monoclinic FeCoPt6Ni6 (Cm, no. 8) by r2SCAN meta-GGA → mean Co–neighbor distance (12 nearest neighbors) 2.605 Å, mean Fe–neighbor distance (12 nearest neighbors) 2.611 Å
monoclinic RuRhCoNi2 (Cm, no. 8) by r2SCAN meta-GGA → mean Co–neighbor distance (12 nearest neighbors) 2.577 Å, mean Ni–neighbor distance (12 nearest neighbors) 2.577 Å
Co2Cu2Ni (C2/m) by r2SCAN meta-GGA → mean Co–neighbor distance (12 nearest neighbors) 2.497 Å, mean Cu–neighbor distance (12 nearest neighbors) 2.506 Å
Ti3Rh6FeCo2 (C2/m) by DFT (PBEsol) (remark: not the ground state) → mean Co–neighbor distance (12 nearest neighbors) 2.635 Å, mean Fe–neighbor distance (12 nearest neighbors) 2.650 Å
monoclinic CoNi3Cu10 (C2, no. 5) by DFT (PBEsol) → mean Co–neighbor distance (12 nearest neighbors) 2.495 Å, mean Ni–neighbor distance (12 nearest neighbors) 2.493 Å
Ti3CoIr2Rh3Al3 (Imm2) by r2SCAN meta-GGA → mean Co–neighbor distance (12 nearest neighbors) 2.688 Å
monoclinic Nb4Co3Ni3Al2 (Pm, no. 6) by r2SCAN meta-GGA → mean Co–neighbor distance (12 nearest neighbors) 2.614 Å, mean Ni–neighbor distance (12 nearest neighbors) 2.620 Å
orthorhombic MnFe3Co2Ni4 (Pmm2, no. 25) by DFT (PBEsol) (remark: doubtful) → mean Co–neighbor distance (12 nearest neighbors) 2.457 Å
FeCoNi2 (Pm) by r2SCAN meta-GGA → mean Co–neighbor distance (12 nearest neighbors) 2.498 Å
Co2Ni3Cu2 (Cm) by DFT (PBEsol) → mean Co–neighbor distance (12 nearest neighbors) 2.461 Å, mean Ni–neighbor distance (12 nearest neighbors) 2.466 Å
monoclinic MnCoPtNi6 (Cm, no. 8) by DFT (PBEsol) → mean Co–neighbor distance (12 nearest neighbors) 2.505 Å, mean Mn–neighbor distance (12 nearest neighbors) 2.525 Å
orthorhombic Fe4CoIr7 (Cmmm, no. 65) by r2SCAN meta-GGA (remark: not the ground state) → mean Co–neighbor distance (12 nearest neighbors) 2.661 Å